When interstitial copper (Cu(i)) in MgO (space group Fm-3m) is calculated with r²SCAN with HSE06 band edges (remark: further charges may be stable), the emission bandwidth at 300 K for electron capture by a center of charge +2 is 0.76 eV.